Computed values

Crystal & Space group & Theory & Remark & Absorption threshold for vertical transitions at α = 1 μm⁻¹ [eV] & Calculated blueshift of the absorption onset from the bandgap [eV] & Absorption threshold for vertical transitions at α = 10 μm⁻¹ [eV] & α at 589 nm (direct transitions only) [per μm] & Ideal PCE at 0.5 μm absorber thickness (direct transitions only) [%] \\
\hline
TlPb$_{2}$BrF$_{4}$ & #123 & r2SCAN shifted to the HSE06 gap & - & 3.96 & 0.15 & 4.86 & 0.00 & 0.1 \\
Ba$_{4}$LaTiNb$_{3}$O$_{15}$ & #156 & r2SCAN shifted to the HSE06 gap & - & 4.37 & 0.27 & 4.62 & 0.00 & 0.0 \\
C$_{4}$H$_{2}$Cl$_{2}$N$_{4}$O$_{2}$ & #15 & r2SCAN+rVV10 shifted to the HSE06 gap & - & 3.57 & 0.07 & 3.60 & 0.00 & 1.0 \\
C$_{16}$H$_{15}$NO$_{3}$S & #2 & r2SCAN+rVV10 shifted to the HSE06 gap & - & 3.93 & 0.05 & 4.50 & 0.00 & 0.1 \\
C$_{6}$H$_{4}$N$_{2}$Se & #14 & r2SCAN+rVV10 shifted to the HSE06 gap & - & 4.38 & 0.09 & 4.57 & 0.00 & 0.0 \\
C₃H₇ClOSn & P2₁/c & r2SCAN+rVV10 shifted to the HSE06 gap & - & 4.35 & 0.24 & 4.58 & 0.00 & 0.0 \\
calcite-type strontium carbonate & - & r2SCAN shifted to the HSE06 gap & - & 7.22 & 0.66 & 8.26 & 0.00 & 0.0 \\
Bi$_{2}$Te$_{2}$O$_{7}$ & #12 & r2SCAN shifted to the HSE06 gap & - & 4.19 & 0.55 & 4.50 & 0.00 & 0.0 \\
K$_{3}$LuSi$_{3}$O$_{9}$ & #31 & r2SCAN shifted to the HSE06 gap & - & 5.74 & 0.21 & 7.84 & 0.00 & 0.0 \\
C$_{12}$H$_{17}$BO$_{4}$S & #2 & r2SCAN+rVV10 shifted to the HSE06 gap & - & 4.45 & 0.02 & 4.45 & 0.00 & 0.0 \\
Sr₂SmCu₂NbO₈ & I4/mcm & r2SCAN shifted to the HSE06 gap & 4f levels left out & 3.23 & 0.65 & 3.33 & 0.00 & 2.0 \\
K3CoO3 & P63/m & r2SCAN+U shifted to the HSE06 gap & - & 3.63 & 0.04 & 4.64 & 0.00 & 0.7 \\
Pm(CN2)Cl & P21/m & r2SCAN shifted to the HSE06 gap & 4f levels left out & 4.91 & 0.37 & 4.98 & 0.00 & 0.0 \\
zavaritskite (bismuth oxide fluoride) & #129 & r2SCAN shifted to the HSE06 gap & - & 5.15 & 0.64 & 5.69 & 0.00 & 0.0 \\
Cu$_{2}$SO$_{4}$ (cuprous sulfate) & #70 & r2SCAN+rVV10 shifted to the HSE06 gap & - & 3.72 & 0.73 & 4.23 & 0.00 & 0.9 \\
Al(NO3)3·6H2O & C2/c & r2SCAN+rVV10 shifted to the HSE06 gap & - & 5.76 & 0.06 & 6.84 & 0.00 & 0.0 \\